First-principles data

With DD-r²SCAN, we obtain for a pair made of a substitutional C impurity at the O site and a substitutional La impurity at the Hf site (C_{O}–La_{Hf}) in HfO2 [Pca2_1] (ground-state configuration in each charge state) (remark: not checked against measurements) a relaxation volume (charge 0) of 17.1 Å³.